DFT results

Ba2AgTaO6 (space group Fm-3m, no. 225) by r²SCAN → formation energy -2.45 eV/atom
BaY2In3 (space group P4/mmm, no. 123) by r²SCAN → colour CIELAB (L*) 80, colour CIELAB (a*) -1, colour CIELAB (b*) 1, colour CIELAB (C*) 1
Li2AgF4 (space group C2/c, no. 15) by r2SCAN shifted to the HSE06 gap → refractive index at long wavelengths 1.63, electronic permittivity 2.65, refractive index at 589 nm 1.69, birefringence at long wavelengths 0.230, birefringence at 589 nm 0.296, Abbe number 10
Sc3IrO7 (space group C2221) by r²SCAN → electrons per atom (filled shells, Sc 3d) 1.1, band centre from the valence band top (filled shells, Sc 3d) -3.34 eV, electrons per atom (filled shells, Ir 5d) 6.3, band centre from the valence band top (filled shells, Ir 5d) -4.31 eV, electrons per atom (filled shells, O 2p) 4.9, band centre from the valence band top (filled shells, O 2p) -3.28 eV
Rb3CeDy3Se8 (space group R-3m, no. 166) by r2SCAN+rVV10 shifted to the HSE06 gap → refractive index at long wavelengths 2.28, electronic permittivity 5.18, refractive index at 589 nm 2.52, birefringence at long wavelengths 0.202, birefringence at 589 nm 0.381, onset of direct absorption at 1 per μm 2.36 eV
MgAu5As (space group P4/mmm, no. 123) by r²SCAN → absorption of a small sphere in water (400 to 700 nm) 21 μm²/μm³, absorption of a small sphere in water (700 to 1350 nm) 2.8 μm²/μm³
C7H10F6O3 (space group P21) by HSE → calculated band gap 7.91 eV
MoCoNi2 (space group I-4m2, no. 119) by r²SCAN → volume 11.6 Å³/atom
K3CuCl5 (space group I422, no. 97) by r2SCAN+U+rVV10 → net magnetic moment 0.11 μB/atom
C12H12N10O10S2Zn (space group P-1) by r2SCAN+rVV10 → formation energy -0.23 eV/atom
Rb2K2V2O7 (space group C2/m, no. 12) by r2SCAN shifted to the HSE06 gap → refractive index at long wavelengths 1.76, electronic permittivity 3.09, refractive index at 589 nm 1.79, birefringence at long wavelengths 0.105, birefringence at 589 nm 0.110, Abbe number 30
CrTiO4(SO4) (space group P1, no. 1) by r²SCAN → formation energy -2.00 eV/atom
K3EuGe3O8(OH)2 (space group Pnma, no. 62) by r²SCAN → mean Bader charge (K) 0.88 e, mean Bader charge (Eu) 2.18 e, mean Bader charge (Ge) 2.43 e, mean Bader charge (O) -1.33 e, mean Bader charge (H) 0.62 e
Sr3Nb2VO9 (space group P-3m1, no. 164) by HSE → sizes of the largest moments within atomic spheres (V) 1.89 μB
RbNa2RhH6 (space group P-3m1) by r²SCAN → electron mass (in the ab plane) 0.65 m_e, electron mass (along c) 0.63 m_e
AgIn (space group C2/m) by r²SCAN → formation energy -0.01 eV/atom